DFT results

PBEsol predicts that LiLuPdGe (F4̄3m, No. 216) (remark: doubtful) has a static dielectric constant ε_0 of 27.1. PBEsol predicts that SrPbMgH6 (P3m1) has a static dielectric constant ε_0 of 50.8. PBEsol gives SrMg2As2O8 (P-3) a static dielectric constant ε_0 of 9.0. PBEsol gives Na2GaBO4 (I-4) a static dielectric constant ε_0 of 9.1. PBEsol predicts that Sr3Al3Si2SbO14 (P321) has a static dielectric constant ε_0 of 11.4. PBEsol gives LaKSeTe (R3m, No. 160) a static dielectric constant ε_0 of 12.9. PBEsol gives cubic sodium selenoantimonate (I4̄3m, No. 217) (remark: doubtful) a static dielectric constant ε_0 of 14.6. r2SCAN+D4 predicts that Cs₂UO₄ (cesium uranate) (I4/mmm, No. 139) has a static dielectric constant ε_0 of 11.8. PBEsol predicts that Zr3Pt4Sb4 (I-42m) has a static dielectric constant ε_0 of 19.9. PBEsol gives K4ThSe4 (C2/m) a static dielectric constant ε_0 of 8.4. PBEsol predicts that rock salt sodium fluoride (Fm3̄m, No. 225) has a static dielectric constant ε_0 of 5.1. Measurements on NaF (Fm-3m) find a static permittivity of 5.1 (NaCl structure, 300 K, 500 Hz to 20 MHz). PBEsol gives Cd₂Be₂SeTe₃ (P3m1, No. 156) (remark: doubtful) a static dielectric constant ε_0 of 11.0. PBEsol gives SnO₂ (tin dioxide) (I4̄2d, No. 122) a static dielectric constant ε_0 of 5.9. In experiments on SnO2 (P42/mnm), the static permittivity is 9 (ceramic). PBEsol predicts that tetragonal barium titanate (P4mm, No. 99) (-2.4% uniaxial strain along [110]) (remark: doubtful) has a static dielectric constant ε_0 of 178.2. In experiments on unstrained BaTiO3 (P4mm), the static permittivity is 1200 (298 K). N12 gives SrHSeBr (P6₃mc, No. 186) a static dielectric constant ε_0 of 9.2. PBEsol gives AgAu₃Al₄O₈ (R3̄m, No. 166) (remark: doubtful) a static dielectric constant ε_0 of 12.4.